| Crystal | Symmetry | Case | Theory | Remark | Ag local moment for q = 0 (PAW sphere) [μ_B] | Ag local moment for q = -1 (PAW sphere) [μ_B] |
|---|---|---|---|---|---|---|
| YAl$_3$N$_4$ | No. 8 | Ag-for-Al substitution, ordered-alloy cell, site 2a, N coordination number 4, mean interatomic distance to these N atoms 1.96 Å | r2SCAN meta-GGA | the spin is unsure | 0.22 | 0.16 |